First-principles data

According to r2SCAN+rVV10, tetrakis(dimethylamido)zirconium adsorbed on methylated amorphous SiO2 (a model of SiOCH), with 2.8 Si-CH3 and 1.4 OH per nm² (1.45 nm² cell) (remark: one patch of a glass that a learned potential made; the slab may have a lower form) has a d(Zr_ads–O_surf), shortest of 2.21 Å, a d(N_ads–Si_surf), shortest of 1.95 Å, a Δd$_{max}$(Zr–N)/d$_0$ upon adsorption of 14 % and a q$_{Bader}$ of the adsorbed molecule of 0.04 e.